First-principles data

Task: estimate the r2SCAN result for dissolved Ga in orthorhombic TiSi₂ (space group Cmcm) (Δμi ≤ 0 and vacancy E_f ≥ 0 as the only bounds on the rich limits, no limits from other compounds) (remark: this method missed its lab check).
Answer: equilibrium activation energy of diffusion by Si vacancies, from its most stable site (Ti-rich) 0.94 eV and equilibrium activation energy of diffusion by Si vacancies, from its most stable site (Si-rich) 1.65 eV